Q: What does DFT (PBEsol) give for AgRh in P4/mmm (remark: doubtful)?
A: The magnetic moment is 0.31 μB/atom.

Q: What does DFT (PBEsol) give for VAlN2 in P-4m2?
A: The magnetic moment is 0.40 μB/atom.

Task: estimate the DFT (PBEsol) result for V3HfCN3 in P4mm (on the lattice of Ti3HfCN3).
Answer: magnetic moment 0.08 μB/atom

Task: estimate the DFT (PBE) result for TiWCuNi in F-43m.
Answer: magnetic moment 0.14 μB/atom

Q: What does DFT (PBE) give for CoPtNiAl3 in P4mm (on the lattice of IrPtNiAl3)?
A: The magnetic moment is 0.06 μB/atom.

Task: estimate the DFT (r2SCAN) result for RuRhAgCu in F-43m.
Answer: magnetic moment 0.81 μB/atom

Task: estimate the DFT (r2SCAN) result for CoSn in Pm-3m (constrained to the CoGa lattice).
Answer: magnetic moment 0.28 μB/atom

Task: estimate the vdW-DF2 result for TiAgPt2 in P-6m2 (constrained to the TiAgAl2 lattice).
Answer: magnetic moment 0.11 μB/atom

Q: What does DFT (PBEsol) give for VC2 in P6/mmm (on the lattice of VB2)?
A: The magnetic moment is 0.00 μB/atom.

Task: estimate the DFT (PBEsol) result for vanadium dihydride in Fm-3m (constrained to the NbH2 lattice).
Answer: magnetic moment 0.00 μB/atom

Q: What does DFT (r2SCAN) give for NiCu in P4/mmm (constrained to the IrCu lattice)?
A: The magnetic moment is 0.25 μB/atom.

Task: estimate the DFT (PBE) result for TaVC2 in P-6m2 (constrained to the TaNbC2 lattice).
Answer: magnetic moment 0.26 μB/atom

Q: What does DFT-LDA give for CsVBr3 in P63/mmc?
A: The magnetic moment is 0.48 μB/atom.

Task: estimate the DFT (PBEsol) result for NiCu3 in Pm-3m (on the lattice of PtCu3).
Answer: magnetic moment 0.00 μB/atom

Task: estimate the DFT (PBEsol) result for beta-NiZn in Pm-3m (constrained to the NiAl lattice).
Answer: magnetic moment 0.00 μB/atom

Task: estimate the DFT (PBEsol) result for Cs2NaVCl6 in Fm-3m.
Answer: magnetic moment 0.20 μB/atom